DFT results

| Formula | Space group | Case | Functional | Remark | Computed bandgap [eV] | measured |
|---|---|---|---|---|---|---|
| BaCa₂Te₃ | P-3m1 | - | TASK | - | 2.7 | - |
| BPd₂ | Pnnm | under uniaxial strain of +1% in the [001] direction | DFT (PBEsol) | - | 0.0 | - |
| CuIr₃ | Cmmm | - | HSEsol+SOC | - | 0.0 | - |
| GeSi7 | Cm | -1.6% biaxial strain in the (001) plane | DFT (r2SCAN) | - | 0.6 | - |
| ilmenite-type LiNbO3 | R-3 | - | DFT (PBEsol) | - | 4.0 | LiNbO3 (trigonal, R3c): band gap 4.0 eV |
| CsCl-type RhIn | Pm-3m | +1.6% biaxial strain in the (110) plane | HISS | - | 0.0 | - |
| Bi₂CaO₂S₂ | Cm | - | hybrid DFT (HSE06) | - | 1.7 | - |
| AgIn2 | P4/mmm | - | hybrid DFT (HSE06) | - | 0.0 | AgIn2 (C16, I4/mcm): band gap 0 eV (a metal, no gap) |
| BaAl2O4 | Ama2 | +2% biaxial strain in the (001) plane | hybrid DFT (HSE06) | - | 5.5 | unstrained BaAl2O4 (P63): band gap 5.8 eV (approximate) |
| CaCdPt₂Sr | Imm2 | - | rev-vdW-DF2 | - | 0.0 | - |
| Cd₄Hg₃S₆Se | R3m | external pressure of 2 GPa | DFT (r2SCAN) | - | 0.2 | - |
| C₂Cs₂MgO₆ | R-3m | - | PBEsol0 | doubtful: it relaxed to a cell whose proportions differ from the given one's by over 8% | 6.3 | - |
| GeHgLi₂S₂Te₂ | Fmm2 | - | hybrid DFT (HSE06) | - | 1.1 | - |
| HSY | P6₃/mmc | -1% (11-20) biaxial strain | hybrid DFT (HSE06) | - | 2.8 | - |
| IrTaZn | Imm2 | - | hybrid DFT (HSE06) | - | 0.0 | - |
| InRe | P6/mmm | - | HISS | - | 0.0 | - |
| BiCsSe₂ | R3m | - | hybrid DFT (HSE06) | - | 1.6 | - |
| CSi | Imm2 | external pressure of 15 GPa | GFN1-xTB (tight binding) | - | 1.2 | CSi (hexagonal, P63mc) at ambient pressure: band gap 3.26 eV |
| H₂HfS | Pmn2₁ | - | GW (G₀W₀@HSE06) | - | 1.0 | - |
| Ga2Al2BiSb3 | C2 | - | hybrid DFT (HSE06) | - | 0.9 | - |
| AlGa₂PSb₂ | P3m1 | +2% biaxial strain in (10-10), no Poisson relaxation | HISS | doubtful | 0.2 | - |
| CuGaHg₂STe₃ | Cm | +2.4% (001) biaxial strain | hybrid DFT (HSE06) | - | 0.7 | - |
| Ba2CuO4 | I4/mmm | - | DFT (r2SCAN) | - | 0.0 | - |
| MgS₃Zn₂ | P3m1 | fixed MgCd₂S₃ cell | CAM-B3LYP | - | 5.4 | - |